- methylated a-SiO$_{2}$ (SiOCH model) with 2.8 Si-CH$_{3}$ and 1.4 OH per nm², reaction [C8H17O3P]H* + RuO4 → [C8H17O3P]ORuO2(OH)* at a full inhibitor layer of octylphosphonic acid (bound by OctPO3H2 + OH* → PC8H18O3* + H2O; 0.7 per nm²), slab cell with a surface area of 1.45 nm²: rev-vdW-DF2//r²SCAN+rVV10 (remark: not checked against measurements; one patch of a glass that a learned potential made; the slab may have a lower form) transition-state energy (relative to the separated reactants) 0.57 eV, activation barrier (from the adsorbed state) 0.87 eV, reaction energy (from the separated reactants to the adsorbed products) -1.27 eV